DFT results

Within RPBE//rev-vdW-DF2, the reaction CH2CCH* → CH2C* + CH* on Al/Ru-terminated RuAl(110) is found to have an activation barrier relative to the adsorbed reactant of 0.99 eV. Within optB88-vdW//rev-vdW-DF2, the reaction Ru(C2H5)Cp(CO)2* → Ru(CH3CH)Cp(CO)2* + H* on Ru(0001) precovered with 5.0 O per nm² (1.59 nm² surface supercell) (remark: the same calculation in rev-vdW-DF2 missed its lab check on clean surfaces' barriers) is found to have an activation barrier relative to the adsorbed reactant of 0.64 eV. the dissociation of adsorbed SiHI₂ into adsorbed SiHI and I on the Co/Si-terminated CoSi₂(110) surface was studied in optB88-vdW//rev-vdW-DF2 (remark: the same calculation in rev-vdW-DF2 missed its lab check), where its activation barrier relative to the adsorbed reactant equals 0.08 eV. CH₃NC* → CH₂NC* + H* on the Si/Ti-terminated C54-TiSi₂(131) surface (lattice parameters a < b < c) was studied in r2SCAN+rVV10//rev-vdW-DF2 (remark: the same calculation in rev-vdW-DF2 missed its lab check), where its activation barrier relative to the adsorbed reactant equals 0.87 eV. Within RPBE//rev-vdW-DF2, the reaction Al(Me-amd)(C2H5)* → Al(Me-amd)* + C2H5* on Al/Cu-terminated η2-CuAl(001) (axes b < c < a) (Me-amd: N,N'-dimethylacetamidinate) (remark: a much lower path may exist) is found to have an activation barrier relative to the adsorbed reactant of 1.04 eV. the reaction TiCpCl3* → TiCpCl2* + Cl* on Si/Ti-terminated Ti5Si3(0001) was studied in optB88-vdW//rev-vdW-DF2 (remark: the same calculation in rev-vdW-DF2 missed its lab check; the program warned about an electronic state; the path may rise further; it probably has a faster way to split; only an estimate, as no saddle converged), where its activation barrier relative to the adsorbed reactant equals 0.01 eV and its Ea,app (from the gas-phase reactant) equals -2.59 eV. Within optB88-vdW//rev-vdW-DF2, the reaction SiCl₄* → SiCl₃* + Cl* on Si-terminated tetragonal MoSi₂(112) precovered with 4.0 N(CH₃)₂ per nm² (1.24 nm² surface supercell) (remark: the same calculation in rev-vdW-DF2 missed its lab check on clean surfaces' barriers; the barrier may be too low, as DFT didn't follow the whole path) is found to have an activation barrier relative to the adsorbed reactant of 0.84 eV and an Ea,app (from the gas-phase reactant) of 0.32 eV. the elementary step CH₃OH* → CH₃* + OH* over Mo(321) at a PhEt precoverage of 1.2 per nm² (1.67 nm² cell, PhEt: ethylbenzene) was studied in r2SCAN+rVV10//rev-vdW-DF2 (remark: the same calculation in rev-vdW-DF2 missed its lab check on clean surfaces' barriers), where its activation barrier relative to the adsorbed reactant equals 0.80 eV and its transition-state energy relative to the separately adsorbed products equals 3.46 eV.